WC [P-6m2, #187], WC prototype, isotropic in-plane tensile strain in (10-10), out-of-plane dimension relaxed by DFT-PBEsol (remark: not checked against measurements; in r2SCAN an instability sets in before the peak) → theoretical strength σth under biaxial loading (first maximum of true stress vs. strain) 70.6 GPa, in-plane equibiaxial strain ΔL/L0 at the stress peak 16 %
BAs [F-43m, #216], biaxial tension, εxx = εyy, σzz = 0, z ⊥ (110) by HSE06 on r²SCAN geometries (remark: not checked against measurements) → ideal biaxial strength estimated at the r2SCAN peak strain 29.1 GPa
ZnO [P63mc], wurtzite structure, in biaxial tension in (11-20), equal strains in the plane, free along its normal by HSE06 on r²SCAN geometries (remark: not checked against measurements) → ideal biaxial strength estimated at the r2SCAN peak strain 23.8 GPa
NbAl3 [I4/mmm, #139], D0₂₂, equal biaxial tensile strain within the (001) plane, zero stress along the plane normal by DFT-PBEsol (remark: not checked against measurements) → theoretical strength σth under biaxial loading (first maximum of true stress vs. strain) 22.3 GPa, in-plane equibiaxial strain ΔL/L0 at the stress peak 13.3 %